DFT results

LDA on r2SCAN+rVV10 geometries predicts that an unsupported 8-cation-layer (110) slab cleaved from ferroelectric o-HfO2 (Pca21) (top and bottom surfaces each with 5 adsorbed H2O per 36 Å² cell, polar direction c) (remark: not checked against measurements; some molecules are loosely bound and turn easily; sensitive to the arrangement of H) has an absolute difference in E_vac between the top and bottom surfaces of 0.22 eV.

r2SCAN on r2SCAN+rVV10 geometries gives a free-standing (001) film of 6 cation layers cut from tetragonal (P42/nmc) ZrO2 (indexed on a 3.6 × 3.6 × 5.2 Å cell, with 2 H2O taken up on each face per 26 Å² cell) (remark: not checked against measurements; the film left that phase as it relaxed, and what it became depends on the search; sensitive to the arrangement of H) an absolute difference in E_vac between the top and bottom surfaces of 0.00 eV.